DFT results

RPBE//rev-vdW-DF2 predicts that the dissociation of adsorbed CH3CCH3 into adsorbed CH3CCH2 and H on the Ni/Si-terminated NiSi(111) surface has an activation barrier from the adsorbed reactant of 0.81 eV.
r2SCAN meta-GGA predicts that Zr-doped β-Ga2O3 (C2/m, 1.67% of Ga sites substituted, 6.3×10²⁰ cm⁻³) (neutral dopants periodically arranged on sites with 6-fold oxygen coordination, undoped lattice constants from r2SCAN, SOC omitted) (remark: the same calculation in HSE06 missed its lab check) has a calculated change in the band gap on doping (between the host-like band edges) of 0.052 eV.
r²SCAN+rVV10 predicts that a vertical stack of monolayer GaS (top) and polar monolayer CuInP2S6 (bottom) (√3×√3 on 1×1 cells, rotated by 30°, the polar layer strained to fit) (remark: not checked against measurements) has a biaxial strain of the CuInP2S6 layer of 1.77 %, a magnitude of the electrostatic potential step across a lone CuInP2S6 layer on this lattice of 0.494 V and a biaxial strain of the GaS layer of 0.00 %.
r²SCAN+rVV10 predicts that the reaction Mo(NMe2)4 → C8H23MoN4* + H* (by C-H scission; Mo(NMe2)4 = tetrakis(dimethylamido)molybdenum) on clean Mo(110) (A = 1.12 nm² per cell) (remark: not checked against measurements; other bonds change too) has a reaction energy (from the separated reactants to the adsorbed products, with the surface annealed) of -5.67 eV.
scalar-relativistic LDA predicts that an isolated pair of neutral Be and P atoms (lowest electronic state found, relative to the separate atoms) (remark: not checked against measurements) has an interaction energy (0.3 Å apart) of 694.2 eV, an interaction energy (0.35 Å apart) of 494.4 eV, an interaction energy (0.4 Å apart) of 356.8 eV, an interaction energy (0.45 Å apart) of 261.0 eV, an interaction energy (0.5 Å apart) of 193.7 eV and an interaction energy (0.6 Å apart) of 111.9 eV.
DFT-LDA predicts that rutile-type TiO2 ((111) epilayer, strain = 50% of the pseudomorphic value on IrO2, SG C2/m, ideal rutile axes a ≤ b) (remark: the same calculation in PBEsol on the r2SCAN+rVV10 structure missed its lab check; its symmetry isn't settled) has an optical permittivity along a of 7.44, an optical permittivity along b of 7.44 and an optical permittivity along c of 8.80.
r²SCAN+rVV10 predicts that the reaction GeH4(g) + Cl* → GeH3* + HCl(g) (exchange with a surface group; the two bonds swap partners) at a surface Si atom on Cl-covered Si(110) (1.25 nm² cell) (remark: not checked against measurements; includes a rearrangement after desorption; includes the strain of a crowded layer) has a desorption energy of the gaseous product of -2.35 eV.
RPBE//r²SCAN+rVV10 predicts that the reaction HfCp2Cl2 → Hf(C5H5)Cl2* + C5H5* (HfCp2Cl2 = dichlorobis(cyclopentadienyl)hafnium) on clean Ru(0001) (A = 1.01 nm² per cell) (remark: not checked against measurements) has a reaction energy (from the separated reactants to the adsorbed products) of -0.78 eV.
harmonic transition-state theory on optB88-vdW//rev-vdW-DF2 predicts that the reaction Ru(acac)3* → Ru(CH3C(O)CC(CH3)O)(acac)2* + H* on Al-terminated RuAl(100) (acac: acetylacetonate) (remark: the same calculation in rev-vdW-DF2 missed its lab check on barriers; a much lower path may exist) has a log10 of the forward rate constant in s⁻¹ (200 °C) of -8.3, a log10 of the forward rate constant in s⁻¹ (300 °C) of -4.9, a log10 of the forward rate constant in s⁻¹ (400 °C) of -2.5 and a log10 of the reaction probability per collision from the gas (300 °C) of 0.0.
r2SCAN meta-GGA predicts that a Ga atom (bonded to 5 O; 4.00 Å from the defect) at an O vacancy holding one H (charge -1; as H on metal; the missing O was bonded to 3 Ga; nearest metals Ga at 1.4 Å, Zn at 2.0 Å, Ga at 2.3 Å, Zn at 3.0 Å and Ga at 3.2 Å) in amorphous phase of In-Ga-Zn-O with 1:2:1 cation stoichiometry (remark: not checked against measurements; a learned potential made the glass; metals trap two of the electrons, and in HSE06 such forms are almost never as stable as charge +1; without the cell's charged background, about 0.2 eV higher per unit of positive charge; with the core hole its sign may differ) has an initial-state Ga 1s binding-energy shift (relative to its element's mean in the defect-free film) of 0.19 eV and an initial-state Ga 1s binding-energy shift (relative to the same atom without the defect) of 0.36 eV.
r2SCAN meta-GGA gives Ta at the coincidence interface of Cu(111) with β-Si3N4(0001) (one solute atom per 0.50 nm², matched at 9:1 surface cells, rotated by 0°, Si3N4 strained by -0.3% and -0.3%) (remark: not checked against measurements; an idealized interface, with no sites tried inside the Si3N4; the fracture surfaces are metastable; the conductor would break within itself first; includes a transfer of charge that parted faces wouldn't have) a free-surface segregation energy from a substitutional site in bulk Cu (negative if bound) (solute on the Si3N4 fracture surface) of -1.68 eV.
ωB97M-V//r²SCAN+rVV10 gives the reaction O-H* + HfCp2Me2 → O-Hf(C5H5)Me2* + CpH (HfCp2Me2 = bis(cyclopentadienyl)dimethylhafnium) on amorphous HfO2 with 6.7 OH per 100 Å² of surface (A = 1.19 nm² per cell) (remark: not checked against measurements; one patch of a glass that a learned potential made) a reaction energy (from the separated reactants to the adsorbed products) of -1.06 eV, a reaction energy (from the separated reactants to the separated products) of -0.54 eV and a desorption energy of the gaseous product of 0.53 eV.